Calculated properties

formula; symmetry; case; theory; remark; result; lab value
In5YMg2O2; I4/mmm; -; PBEsol; -; "N(E) within ~0.4 eV of E_F 0.410 states/eV per atom; highest Γ-point phonon frequency of the simulation cell 462.1 cm^-1"; -
Ni2PdCo; R3m; (0001) biaxial strain, ε = +2.4%; PET-OMat-S (machine-learned potential); -; "energy relative to the unstrained structure 14.97 meV per atom; direction-averaged in-plane stress σ_ip (positive for tension) 7.734 GPa"; -
ZnSbInS4; Imma; -; r2SCAN; -; "min. optical phonon freq. at Γ (imag. as negative) 19.91 cm^-1; direction-averaged lattice contribution to the thermal conductivity at 300 K 1.575 W/m-K; mean κ_lat of the monoisotopic crystal at T = 300 K 1.577 W/m-K"; -
ZnMg3Cd2Te6; P1; -; TASK; -; calculated band gap E_g 3.04 eV; -
Sr3Ca5N4F4; Cm; -; PBEsol; -; cell volume per atom 16.5 Å3/atom; -
ZnTe; F-43m; +1.5% shear strain between [110] and [001]; PET-OMAD-S (machine-learned potential); -; "direction-averaged lattice contribution to the thermal conductivity at 300 K 25.59 W/m-K; mean κ_lat of the monoisotopic crystal at T = 300 K 26.79 W/m-K"; unstrained ZnTe (F-43m): thermal conductivity 0.18 W/(cm K) (300 K, lattice part)
TlGeGaF6; P3; -; PBEsol; -; "C33 17.22 GPa; C44 10.47 GPa; ν_VRH 0.306; speed of sound (longitudinal, polycrystalline) 2.583 km/s; v_t (polycrystal) 1.366 km/s; θ_D from elastic constants 176.6 K"; -
ordered W1.5Mo3.5Ta; Immm; -; AM05; doubtful: it includes the strain energy of another functional's geometry; energy of mixing ΔE_mix (reference states: WMo3 and WTa3, both in space group Fm-3m) -83.56 meV per atom; -
NaTlCdS2; C2/m; -; LDA; -; ΔE_f -0.77 eV atom⁻¹; -
Co5MnP; P4/mmm; -; PBEsol; -; net magnetization 0.29 μB/atom; -
silver aluminum sulfide (AgAlS2); Pna21; at 4 GPa; r2SCAN; -; "unit cell dimension a 6.438 Å; unit-cell edge length b 7.875 Å; c 6.384 Å; density 4.083 g/cm3; average nearest-neighbor distance 2.288 Å; smallest first-neighbour distance of sulfur 2.222 Å"; AgAlS2 (chalcopyrite, I-42d) at ambient pressure: density 3.94 g/cm³
TlInSeCl6; I-4; -1.6% uniaxial strain along [001]; PBEsol; without LO-TO splitting; highest-frequency Γ mode without LO–TO splitting 291 cm^-1; -
barium azide (BaN6); P21/m; -; PBEsol; -; calculated band gap E_g 3.82 eV; -
ordered Sc0.25Ga0.25Al0.5N; Pm; (100) plane strained biaxially by -1.5%, remaining dimensions unchanged; MGGAC; -; calculated band gap E_g 3.99 eV; -
PbMo3; Pm-3n; lattice fixed to that of Mo3Sn; r2SCAN; -; "average nearest-neighbor distance 2.622 Å; average distance from the Pb site to its 12 nearest neighbors 2.847 Å"; -
WMo2Nb; Ama2; -; PBEsol; -; "N(E) within ~0.4 eV of E_F 0.737 states/eV per atom; G_VRH 83.03 GPa; VRH Young's modulus 225.1 GPa; highest Γ-point phonon frequency of the simulation cell 291.8 cm^-1; energy of mixing ΔE_mix (reference states: Nb3W and Mo3W, both in space group Pm-3n) -27.40 meV per atom; ν_VRH 0.356"; -
selenium monosulfide (SeS); P1; (010) plane strained biaxially by +3%, remaining dimensions unchanged; r2SCAN+D3(BJ); doubtful: it relaxed to a cell whose proportions differ from the given one's by over 8%; min. optical phonon freq. at Γ (imag. as negative) 61.33 cm^-1; -
K3ClBr2; P-3m1; -; PET-MAD-S 1.6 (machine-learned potential); -; cell volume per atom 34.3 Å3/atom; -
Na2RbBN2; I4/mmm; -; PBEsol+D3(BJ); -; "C13 38.68 GPa; C33 79.07 GPa; C44 9.87 GPa; ν_VRH 0.337; speed of sound (longitudinal, polycrystalline) 5.010 km/s; v_t (polycrystal) 2.486 km/s"; -
bismuth oxytelluride (Bi2O2Te); I4/mmm; -; SevenNet-0 (machine-learned potential); -; cell volume per atom 20.8 Å3/atom; -
AlMo2Ti3; P4/mmm; -; OFR2; -; cell volume per atom 15.8 Å3/atom; -
ordered In0.25Ga0.75Te0.5Se0.5; R3m; (0001) biaxial strain, ε = -1%; DD-r2SCANH+SOC; -; calculated E_g^dir 0.917 eV; -
Ti4NO; P2/m; -; r2SCAN; -; cell volume per atom 12.2 Å3/atom; -
MgSiPAs; I212121; -; PBEsol; doubtful; static dielectric constant 12.0; -